Calculated properties

Calculations on an O atom (bonded to 1 In, 1 Ga and 1 Zn; to 2 In, 1 Ga and 1 Zn without the defect; 3.17 Å from the defect) at interstitial H (charge +1; as a hydroxyl; nearest metals Zn at 2.4 Å, In at 2.6 Å, In at 2.7 Å, Zn at 2.9 Å and Zn at 3.0 Å) in amorphous InGaZnO4 quenched at 3 K/ps with r²SCAN (remark: not checked against measurements; a learned potential made the glass; without the cell's charged background, about 0.2 eV higher per unit of positive charge; with the core hole its sign may differ) yield an O 1s XPS binding energy shift (initial-state approximation) referenced to the mean of all O sites in the defect-free film of -0.26 eV and an initial-state chemical shift of the O 1s XPS binding energy from the same atom's defect-free value of -0.46 eV.